HfVCo2Si2 (Pmn21)
functional: SevenNet-0 (machine-learned potential)
transverse wave speed c$_T$ in a polycrystalline solid: 2.639 km/s
Debye temperature derived from elastic moduli: 373.7 K